Calculated properties

1T-HfSe2 (space group P-3m1) by vdW-DF-C09 (remark: without LO-TO splitting) -> top optical phonon 219 cm-1